Relaxed structures from a DFT study of (CH3)3CNH2 adsorbed on Ru(0001) precovered with 2.9 CH2CHCH2 per nm²

They can include metastable forms and reference structures, such as a clean host or a free molecule. Learned potentials proposed many of the starting structures, and made any amorphous part.

A slab (C13H26NRu64), relaxed in rev-vdW-DF2 with the first 32 atoms held:
104
Lattice="10.8425 0 0 -5.4212 9.3898 0 0 0 25" pbc="T T F"
Ru 0 1.565 6
Ru 2.711 1.565 6
Ru 5.421 1.565 6
Ru 8.132 1.565 6
Ru -1.355 3.912 6
Ru 1.355 3.912 6
Ru 4.066 3.912 6
Ru 6.777 3.912 6
Ru -2.711 6.26 6
Ru 0 6.26 6
Ru 2.711 6.26 6
Ru 5.421 6.26 6
Ru -4.066 8.607 6
Ru -1.355 8.607 6
Ru 1.355 8.607 6
Ru 4.066 8.607 6
Ru 1.355 0.783 8.138
Ru 4.066 0.783 8.138
Ru 6.777 0.783 8.138
Ru 9.487 0.783 8.138
Ru 0 3.13 8.138
Ru 2.711 3.13 8.138
Ru 5.421 3.13 8.138
Ru 8.132 3.13 8.138
Ru -1.355 5.477 8.138
Ru 1.355 5.477 8.138
Ru 4.066 5.477 8.138
Ru 6.777 5.477 8.138
Ru -2.711 7.825 8.138
Ru 0 7.825 8.138
Ru 2.711 7.825 8.138
Ru 5.421 7.825 8.138
Ru 0.001 1.561 10.221
Ru 6.783 3.91 10.233
Ru 5.434 1.549 10.269
Ru 2.71 1.56 10.281
Ru 8.139 1.568 10.276
Ru -1.359 3.917 10.278
Ru 1.374 3.91 10.252
Ru 4.059 3.918 10.274
Ru -2.696 6.255 10.265
Ru 0.007 6.252 10.279
Ru 2.724 6.258 10.258
Ru 5.431 6.262 10.269
Ru -4.057 8.604 10.283
Ru -1.336 8.597 10.284
Ru 1.346 8.601 10.29
Ru 4.074 8.605 10.255
Ru 4.067 0.764 12.313
Ru 9.511 0.789 12.3
Ru 5.425 3.132 12.306
Ru 0.015 3.154 12.323
Ru -1.347 5.475 12.323
Ru 1.358 5.457 12.296
Ru 6.817 5.47 12.312
Ru -2.695 7.808 12.312
Ru 2.723 7.829 12.309
Ru 1.358 0.789 12.397
Ru 6.828 0.783 12.374
Ru 2.746 3.089 12.367
Ru 8.119 3.128 12.417
Ru 4.045 5.464 12.376
Ru -0.004 7.776 12.42
Ru 5.457 7.804 12.392
C 0.308 1.749 14.132
C 6.808 3.635 14.145
H 0.122 2.88 14.251
H 5.714 3.32 14.254
C 2.732 2.372 14.434
C 4.096 7.029 14.363
H 3.212 7.714 14.413
C 7.191 1.183 14.495
C 1.66 1.357 14.469
C 7.729 2.566 14.48
C 3.835 5.622 14.518
H -0.526 1.206 14.61
H 6.941 4.622 14.624
C 5.373 7.661 14.552
H -1.534 5.586 14.695
H 1.13 7.084 14.682
N 0.278 7.66 14.656
H 3.693 1.979 14.806
H 2.811 5.357 14.809
H -2.399 7.959 14.842
H 0.588 8.622 14.843
H 7.888 0.47 14.966
H 6.207 1.133 15.003
H 2.498 3.31 14.969
H 6.156 7.024 14.982
H 5.358 8.666 14.98
H 1.792 0.454 15.074
H 8.608 2.81 15.092
H 4.592 5.042 15.06
H -0.044 5.117 15.564
C -0.948 5.745 15.625
C -0.599 7.219 15.795
C -1.855 8.078 15.799
H -1.604 9.145 15.916
H -1.559 5.398 16.473
H -2.521 7.785 16.624
H 1.116 6.819 17.091
C 0.193 7.422 17.096
H 0.472 8.48 17.224
H -0.407 7.119 17.967

A slab (C13H26NRu64), relaxed in rev-vdW-DF2 with the first 32 atoms held:
104
Lattice="10.8425 0 0 -5.4212 9.3898 0 0 0 25" pbc="T T F"
Ru 0 1.565 6
Ru 2.711 1.565 6
Ru 5.421 1.565 6
Ru 8.132 1.565 6
Ru -1.355 3.912 6
Ru 1.355 3.912 6
Ru 4.066 3.912 6
Ru 6.777 3.912 6
Ru -2.711 6.26 6
Ru 0 6.26 6
Ru 2.711 6.26 6
Ru 5.421 6.26 6
Ru -4.066 8.607 6
Ru -1.355 8.607 6
Ru 1.355 8.607 6
Ru 4.066 8.607 6
Ru 1.355 0.783 8.138
Ru 4.066 0.783 8.138
Ru 6.777 0.783 8.138
Ru 9.487 0.783 8.138
Ru 0 3.13 8.138
Ru 2.711 3.13 8.138
Ru 5.421 3.13 8.138
Ru 8.132 3.13 8.138
Ru -1.355 5.477 8.138
Ru 1.355 5.477 8.138
Ru 4.066 5.477 8.138
Ru 6.777 5.477 8.138
Ru -2.711 7.825 8.138
Ru 0 7.825 8.138
Ru 2.711 7.825 8.138
Ru 5.421 7.825 8.138
Ru 2.724 1.567 10.236
Ru 1.359 8.602 10.231
Ru 0.011 1.569 10.28
Ru 5.441 1.558 10.281
Ru 8.151 1.567 10.278
Ru -1.352 3.913 10.254
Ru 1.357 3.915 10.262
Ru 4.077 3.91 10.257
Ru 6.788 3.901 10.278
Ru -2.719 6.244 10.294
Ru 5.434 6.246 10.262
Ru 0.006 6.266 10.263
Ru 2.715 6.259 10.278
Ru -4.06 8.588 10.277
Ru -1.331 8.612 10.267
Ru 4.079 8.583 10.274
Ru 1.403 0.802 12.295
Ru 6.789 0.795 12.319
Ru 9.525 0.781 12.316
Ru 2.745 3.145 12.288
Ru 5.429 3.125 12.314
Ru 8.113 3.119 12.316
Ru -1.365 5.434 12.312
Ru 4.061 5.458 12.299
Ru -2.686 7.801 12.324
Ru 4.075 0.833 12.425
Ru 0.012 3.112 12.384
Ru 6.756 5.436 12.412
Ru 1.379 5.47 12.373
Ru -0.077 7.833 12.368
Ru 2.696 7.831 12.413
Ru 5.397 7.879 12.369
C -1.29 8.069 14.215
H 9.947 0.483 14.317
H -2.403 7.771 14.267
C 4.722 8.754 14.256
C 3.089 1 14.387
C 0.076 4.515 14.388
C 2.19 8.639 14.419
C 4.234 0.127 14.477
H 7.591 0.355 14.511
H 2.088 0.53 14.499
C 0.023 3.09 14.546
H -0.891 5.063 14.476
C 1.279 5.301 14.518
C 3.473 8.008 14.486
H 5.218 3.273 14.72
N 6.658 5.647 14.682
H 5.92 6.362 14.714
H 3.151 1.978 14.875
H -0.916 2.664 14.907
H 7.72 3.192 14.917
H 2.136 4.756 14.937
H -3.309 6.153 14.866
H -0.801 7.39 14.935
H 1.347 8.156 14.911
H 5.119 0.489 15.011
H 0.912 2.623 14.984
H 1.153 6.291 14.961
H 3.539 7.031 14.979
H 5.545 8.592 14.975
H 4.293 4.598 15.474
C 5.15 3.919 15.618
C 6.447 4.69 15.825
C 7.628 3.729 15.881
H -2.272 4.263 16.081
H 4.948 3.278 16.49
H 7.481 2.986 16.679
C 6.366 5.517 17.117
H 5.513 6.213 17.085
H 7.287 6.104 17.265
H 6.237 4.861 17.991

A slab (C13H26NRu64), relaxed in rev-vdW-DF2 with the first 32 atoms held:
104
Lattice="10.8425 0 0 -5.4212 9.3898 0 0 0 25" pbc="T T F"
Ru 0 1.565 6
Ru 2.711 1.565 6
Ru 5.421 1.565 6
Ru 8.132 1.565 6
Ru -1.355 3.912 6
Ru 1.355 3.912 6
Ru 4.066 3.912 6
Ru 6.777 3.912 6
Ru -2.711 6.26 6
Ru 0 6.26 6
Ru 2.711 6.26 6
Ru 5.421 6.26 6
Ru -4.066 8.607 6
Ru -1.355 8.607 6
Ru 1.355 8.607 6
Ru 4.066 8.607 6
Ru 1.355 0.783 8.138
Ru 4.066 0.783 8.138
Ru 6.777 0.783 8.138
Ru 9.487 0.783 8.138
Ru 0 3.13 8.138
Ru 2.711 3.13 8.138
Ru 5.421 3.13 8.138
Ru 8.132 3.13 8.138
Ru -1.355 5.477 8.138
Ru 1.355 5.477 8.138
Ru 4.066 5.477 8.138
Ru 6.777 5.477 8.138
Ru -2.711 7.825 8.138
Ru 0 7.825 8.138
Ru 2.711 7.825 8.138
Ru 5.421 7.825 8.138
Ru 0 1.563 10.223
Ru 1.374 3.913 10.246
Ru 6.786 3.912 10.23
Ru 5.437 1.547 10.276
Ru 2.71 1.558 10.274
Ru 8.139 1.569 10.274
Ru -1.354 3.912 10.281
Ru 4.061 3.918 10.276
Ru -2.696 6.256 10.268
Ru 0.009 6.252 10.279
Ru 2.723 6.258 10.257
Ru 5.431 6.26 10.268
Ru -4.053 8.602 10.281
Ru -1.335 8.596 10.292
Ru 1.344 8.601 10.291
Ru 4.075 8.603 10.253
Ru 4.054 0.798 12.342
Ru 9.505 0.788 12.291
Ru 0.028 3.145 12.327
Ru 5.444 3.146 12.299
Ru 1.362 5.447 12.295
Ru -1.34 5.469 12.322
Ru 6.823 5.475 12.312
Ru -2.702 7.797 12.315
Ru 2.719 7.822 12.31
Ru 1.343 0.777 12.392
Ru 6.836 0.78 12.371
Ru 2.754 3.092 12.353
Ru 8.126 3.127 12.42
Ru 4.05 5.463 12.382
Ru -0.007 7.771 12.416
Ru 5.453 7.808 12.385
C 0.463 1.782 14.206
C 6.844 3.612 14.165
C 3.011 2.018 14.252
H 0.388 2.918 14.286
H 5.752 3.296 14.265
C 1.773 1.228 14.448
H 3.913 1.358 14.426
C 4.067 6.996 14.353
H 3.157 7.649 14.399
C 7.231 1.156 14.488
C 7.768 2.541 14.479
C 3.859 5.584 14.53
C 5.317 7.683 14.541
H 6.979 4.596 14.648
H -0.387 1.306 14.714
H -1.454 5.481 14.692
H 1.142 7.128 14.676
N 0.259 7.656 14.662
H 2.849 5.272 14.825
H 7.934 0.438 14.94
H 3.18 2.898 14.903
H -2.415 7.815 14.86
H 0.516 8.63 14.861
H 1.82 0.315 15.049
H 6.259 1.101 15.018
H 6.12 7.086 14.991
H 5.248 8.692 14.957
H 8.653 2.78 15.084
H 4.649 5.043 15.067
H 0.082 5.086 15.513
C -0.854 5.66 15.609
C -0.584 7.148 15.799
C -1.887 7.932 15.825
H -1.699 9.005 15.99
H -1.423 5.267 16.467
H -2.541 7.567 16.632
H 1.155 6.817 17.083
C 0.203 7.372 17.1
H 0.428 8.442 17.241
H -0.378 7.027 17.968
